Within r²SCAN+rVV10, C<sub>19</sub>H<sub>16</sub>AuClN<sub>2</sub> (No. 9) is found to have an electrons per atom (filled shells, N 2p) of 3.0, a band centre from the valence band top (filled shells, N 2p) of -5.97 eV, an electrons per atom (filled shells, H 1s) of 0.7, a band centre from the valence band top (filled shells, H 1s) of -5.85 eV, an electrons per atom (filled shells, Au 5d) of 9.5 and a band centre from the valence band top (filled shells, Au 5d) of -2.08 eV.
Within r2SCAN, CrMn<sub>2</sub>Ni (No. 123) is found to have an electrons per atom (filled shells, Cr 3d) of 5.1, a band centre from the Fermi level (filled shells, Cr 3d) of -2.81 eV, an electrons per atom (filled shells, Mn 3d) of 5.6, a band centre from the Fermi level (filled shells, Mn 3d) of -3.35 eV, an electrons per atom (filled shells, Ni 3d) of 8.8 and a band centre from the Fermi level (filled shells, Ni 3d) of -2.75 eV.
Within r2SCAN, In(OH)<sub>3</sub> (No. 148) is found to have an electrons per atom (filled shells, H 1s) of 0.3 and a band centre from the valence band top (filled shells, H 1s) of -5.04 eV.
lucabindiite (KAs<sub>4</sub>O<sub>6</sub>Cl) was studied in r²SCAN+rVV10, where its electrons per atom (filled shells, K 3p) equals 6.0, its band centre from the valence band top (filled shells, K 3p) equals -11.72 eV, its electrons per atom (filled shells, As 4s) equals 1.4, its band centre from the valence band top (filled shells, As 4s) equals -7.09 eV, its electrons per atom (filled shells, As 4p) equals 1.7 and its band centre from the valence band top (filled shells, As 4p) equals -4.17 eV.
RaMnF<sub>4</sub> (No. 36) was studied in r²SCAN+U, where its electrons per atom (filled shells, Mn 3d) equals 5.2, its band centre from the valence band top (filled shells, Mn 3d) equals -1.72 eV, its electrons per atom (filled shells, F 2p) equals 5.8 and its band centre from the valence band top (filled shells, F 2p) equals -3.96 eV.
Within r2SCAN, YAm<sub>2</sub>O<sub>6</sub> (No. 71) is found to have an electrons per atom (filled shells, O 2p) of 4.7 and a band centre from the Fermi level (filled shells, O 2p) of -3.01 eV.
monoclinic K<sub>3</sub>YF<sub>6</sub> was studied in r2SCAN, where its electrons per atom (filled shells, K 3p) equals 6.0, its band centre from the valence band top (filled shells, K 3p) equals -9.21 eV, its electrons per atom (filled shells, Y 4d) equals 1.0, its band centre from the valence band top (filled shells, Y 4d) equals -1.19 eV, its electrons per atom (filled shells, F 2p) equals 5.7 and its band centre from the valence band top (filled shells, F 2p) equals -0.59 eV.
Within r2SCAN, Hf2TiNi4As4 (Pm) is found to have an electrons per atom (filled shells, As 4s) of 1.5, a band centre from the Fermi level (filled shells, As 4s) of -12.37 eV, an electrons per atom (filled shells, As 4p) of 3.8 and a band centre from the Fermi level (filled shells, As 4p) of -4.57 eV.
Within r2SCAN, VCuSn<sub>4</sub> (No. 124) is found to have an electrons per atom (filled shells, V 3d) of 4.0, a band centre from the Fermi level (filled shells, V 3d) of -1.57 eV, an electrons per atom (filled shells, Cu 3d) of 9.7, a band centre from the Fermi level (filled shells, Cu 3d) of -3.50 eV, an electrons per atom (filled shells, Sn 5s) of 1.6 and a band centre from the Fermi level (filled shells, Sn 5s) of -7.07 eV.
Sr<sub>3</sub>La<sub>3</sub>Au<sub>4</sub> (No. 38) was studied in r2SCAN, where its electrons per atom (filled shells, La 5d) equals 2.4, its band centre from the Fermi level (filled shells, La 5d) equals -1.89 eV, its electrons per atom (filled shells, La 4f) equals 0.1, its band centre from the Fermi level (filled shells, La 4f) equals -2.03 eV, its electrons per atom (filled shells, Au 5d) equals 9.7 and its band centre from the Fermi level (filled shells, Au 5d) equals -4.87 eV.
Li<sub>5</sub>CrCl<sub>8</sub> (No. 65) was studied in r²SCAN+U, where its electrons per atom (filled shells, Cr 3d) equals 4.5, its band centre from the valence band top (filled shells, Cr 3d) equals -1.86 eV, its electrons per atom (filled shells, Cl 3p) equals 5.6 and its band centre from the valence band top (filled shells, Cl 3p) equals -1.60 eV.
Within r²SCAN+rVV10, Ba<sub>4</sub>As<sub>2</sub>Te (No. 141) is found to have an electrons per atom (filled shells, Ba 5p) of 6.0, a band centre from the valence band top (filled shells, Ba 5p) of -13.44 eV, an electrons per atom (filled shells, As 4s) of 1.8, a band centre from the valence band top (filled shells, As 4s) of -8.80 eV, an electrons per atom (filled shells, As 4p) of 5.0 and a band centre from the valence band top (filled shells, As 4p) of -0.87 eV.
Within r2SCAN, Y<sub>2</sub>Ga<sub>3</sub>Sn<sub>3</sub> (No. 47) is found to have an electrons per atom (filled shells, Sn 5s) of 1.4, a band centre from the Fermi level (filled shells, Sn 5s) of -7.33 eV, an electrons per atom (filled shells, Sn 5p) of 2.5 and a band centre from the Fermi level (filled shells, Sn 5p) of -3.22 eV.
Within r2SCAN, paraelectric SrBi<sub>2</sub>Ta<sub>2</sub>O<sub>9</sub> (No. 139) is found to have an electrons per atom (filled shells, O 2p) of 5.0 and a band centre from the valence band top (filled shells, O 2p) of -2.49 eV.
Within r2SCAN, YAlGeO<sub>5</sub> (No. 55) is found to have an electrons per atom (filled shells, Ge 4p) of 1.0, a band centre from the valence band top (filled shells, Ge 4p) of -4.43 eV, an electrons per atom (filled shells, O 2p) of 5.0 and a band centre from the valence band top (filled shells, O 2p) of -2.34 eV.
Yb3CoSn6 (Cmcm) was studied in r2SCAN, where its electrons per atom (filled shells, Sn 5s) equals 1.3, its band centre from the Fermi level (filled shells, Sn 5s) equals -7.33 eV, its electrons per atom (filled shells, Sn 5p) equals 2.6 and its band centre from the Fermi level (filled shells, Sn 5p) equals -2.75 eV.
Within r²SCAN+U+rVV10, Pb<sub>3</sub>MnBr<sub>8</sub> (No. 21) is found to have an electrons per atom (filled shells, Pb 6s) of 2.0, a band centre from the valence band top (filled shells, Pb 6s) of -6.82 eV, an electrons per atom (filled shells, Pb 6p) of 1.4, an electrons per atom (filled shells, Mn 3d) of 5.2, a band centre from the valence band top (filled shells, Mn 3d) of -3.54 eV and an electrons per atom (filled shells, Br 4p) of 5.4.
Within r2SCAN, Sc<sub>3</sub>AlSi<sub>2</sub> (No. 71) is found to have an electrons per atom (filled shells, Sc 3d) of 1.9, a band centre from the Fermi level (filled shells, Sc 3d) of -1.83 eV, an electrons per atom (filled shells, Al 3p) of 2.3, a band centre from the Fermi level (filled shells, Al 3p) of -3.51 eV, an electrons per atom (filled shells, Si 3p) of 3.3 and a band centre from the Fermi level (filled shells, Si 3p) of -2.59 eV.
Within r2SCAN, Ba<sub>3</sub>Sr<sub>4</sub> (No. 12) is found to have an electrons per atom (filled shells, Ba 5p) of 6.0 and a band centre from the Fermi level (filled shells, Ba 5p) of -14.78 eV.
Sc4PdInAl2 (R-3m) was studied in r2SCAN, where its electrons per atom (filled shells, In 5p) equals 2.4, its band centre from the Fermi level (filled shells, In 5p) equals -2.96 eV, its electrons per atom (filled shells, Al 3p) equals 2.5 and its band centre from the Fermi level (filled shells, Al 3p) equals -2.46 eV.
Y<sub>2</sub>Ti<sub>4</sub>In<sub>3</sub>C<sub>3</sub> (No. 15) was studied in r2SCAN, where its electrons per atom (filled shells, C 2p) equals 3.4 and its band centre from the Fermi level (filled shells, C 2p) equals -3.00 eV.
GeSbSe<sub>2</sub>I (No. 12) was studied in r²SCAN+rVV10, where its electrons per atom (filled shells, Se 4p) equals 4.4, its band centre from the valence band top (filled shells, Se 4p) equals -3.31 eV, its electrons per atom (filled shells, I 5p) equals 5.2 and its band centre from the valence band top (filled shells, I 5p) equals -2.54 eV.
K<sub>4</sub>VF<sub>6</sub> (No. 167) was studied in r²SCAN+U, where its electrons per atom (filled shells, K 3p) equals 6.0, its band centre from the valence band top (filled shells, K 3p) equals -14.41 eV, its electrons per atom (filled shells, V 3d) equals 3.4, its band centre from the valence band top (filled shells, V 3d) equals -0.81 eV, its electrons per atom (filled shells, F 2p) equals 5.7 and its band centre from the valence band top (filled shells, F 2p) equals -5.55 eV.
V<sub>4</sub>GaSn (No. 123) was studied in r2SCAN, where its electrons per atom (filled shells, V 3d) equals 4.0, its band centre from the Fermi level (filled shells, V 3d) equals -1.27 eV, its electrons per atom (filled shells, Ga 4s) equals 1.2, its band centre from the Fermi level (filled shells, Ga 4s) equals -6.77 eV, its electrons per atom (filled shells, Ga 4p) equals 2.5 and its band centre from the Fermi level (filled shells, Ga 4p) equals -2.72 eV.
Within r²SCAN+rVV10, C9H12Cl2NO4P (P-1) is found to have an electrons per atom (filled shells, O 2p) of 4.8, a band centre from the valence band top (filled shells, O 2p) of -3.90 eV, an electrons per atom (filled shells, N 2p) of 2.8, a band centre from the valence band top (filled shells, N 2p) of -5.39 eV, an electrons per atom (filled shells, Cl 3p) of 5.3 and a band centre from the valence band top (filled shells, Cl 3p) of -3.17 eV.
Within r2SCAN, Th<sub>2</sub>CoAu (No. 11) is found to have an electrons per atom (filled shells, Au 5d) of 9.4 and a band centre from the Fermi level (filled shells, Au 5d) of -5.41 eV.
Within r²SCAN+rVV10, YbTc<sub>2</sub>O<sub>8</sub> (No. 164) is found to have an electrons per atom (filled shells, O 2p) of 4.7 and a band centre from the Fermi level (filled shells, O 2p) of -5.20 eV.
Within r²SCAN+rVV10, ReCl<sub>6</sub> (No. 148) is found to have an electrons per atom (filled shells, Re 5d) of 4.7, a band centre from the Fermi level (filled shells, Re 5d) of -4.58 eV, an electrons per atom (filled shells, Cl 3p) of 5.2 and a band centre from the Fermi level (filled shells, Cl 3p) of -2.89 eV.
Within r2SCAN, Y2Rh3In (P-3m1) is found to have an electrons per atom (filled shells, In 5p) of 2.1 and a band centre from the Fermi level (filled shells, In 5p) of -3.27 eV.
SrScPt<sub>2</sub>Al (No. 119) was studied in r2SCAN, where its electrons per atom (filled shells, Sc 3d) equals 1.8, its band centre from the Fermi level (filled shells, Sc 3d) equals -2.80 eV, its electrons per atom (filled shells, Pt 5d) equals 9.1, its band centre from the Fermi level (filled shells, Pt 5d) equals -3.73 eV, its electrons per atom (filled shells, Al 3p) equals 2.4 and its band centre from the Fermi level (filled shells, Al 3p) equals -3.17 eV.
Within r2SCAN, Ba<sub>2</sub>Pt<sub>3</sub>CuZn<sub>4</sub> (No. 115) is found to have an electrons per atom (filled shells, Ba 5p) of 6.0, a band centre from the Fermi level (filled shells, Ba 5p) of -13.40 eV, an electrons per atom (filled shells, Pt 5d) of 9.5, a band centre from the Fermi level (filled shells, Pt 5d) of -2.96 eV, an electrons per atom (filled shells, Cu 3d) of 9.9 and a band centre from the Fermi level (filled shells, Cu 3d) of -2.92 eV.
Within r²SCAN+rVV10, La<sub>2</sub>InBi<sub>5</sub> (No. 65) is found to have an electrons per atom (filled shells, La 5d) of 2.1, an electrons per atom (filled shells, La 4f) of 0.2, a band centre from the Fermi level (filled shells, La 4f) of -1.11 eV, an electrons per atom (filled shells, In 5s) of 1.4, a band centre from the Fermi level (filled shells, In 5s) of -5.03 eV and an electrons per atom (filled shells, In 5p) of 1.8.